According to HSE06, Pd3Se2 [R32] (at 7.5 GPa) has a mean atomic volume of 17.6 Å³/atom. At the MACE-MPA-0 (machine-learned potential) level, Ni5Si [Cmmm] shows a bulk elastic modulus of 204 GPa. According to PET-MAD-S 1.6 (machine-learned potential), ordered In0.75Al0.25As0.75Sb0.25 [Pmm2, #25] (remark: without LO-TO splitting) has a top zone-centre optical mode of 338 cm-1. According to SevenNet-l3i5 (machine-learned potential), IrCo2Al2Ga [I4/mmm, #139] has a bulk elastic modulus of 191 GPa. At the LDA level, Ag2CuAsTe4 [I-4, #82] (+2% (110) biaxial strain, out-of-plane dimension fixed) shows a density of states N(E) averaged over approximately EF ± 0.2 eV of 0.426 states/eV per atom, a strain energy of 8.969 meV atom⁻¹ and an average in-plane normal stress (+ tensile, − compressive) of 2.228 GPa. At the PBEsol level, TiRhSn [P6_3/mmc, #194] (constrained to the TiRhGe lattice) shows a ρλ figure of merit for c-axis transport of 4.348 10⁻¹⁶ Ω m². At the PET-OMat-S (machine-learned potential) level, ordered ZnSe0.5Te0.5 [I-42d, #122] shows a mean atomic volume of 26.5 Å³/atom. At the HSE06 level, TiRhPtAl [I-4m2] shows a calculated VBM–CBM gap of 0.00 eV. According to PBEsol, W3Pd [Pm-3n, #223] has a bulk elastic modulus of 299 GPa. At the PBEsol level, Ba4SrAu2S8 [I4/mmm, #139] shows an E_f of -1.45 eV/atom. According to r2SCAN, CaPdAgZn [R3m] has a density of states N(E) averaged over approximately EF ± 0.2 eV of 0.367 states/eV per atom, a Fermi-surface average of vF of 8.641 10⁵ m/s, an orientationally averaged unscreened plasma frequency of 6.301 eV, an intraband plasma frequency ωp (E ∥ ab) of 6.897 eV, an ωp ∥ c of 4.896 eV and a directionally averaged resistivity–mean free path product of 11.84 10⁻¹⁶ Ω m². According to PBEsol, RbCdSbBr3Cl3 [P1, #1] (+0.8% strain applied along the [100] axis) has a strain energy of 0.090 meV atom⁻¹ and a uniaxial tensile stress (negative in compression) of 0.102 GPa.